{"compound": "MnGaAl2", "space_group": "I4/mmm", "method": "DFT-HSE06", "calculated bandgap [eV]": 0.00}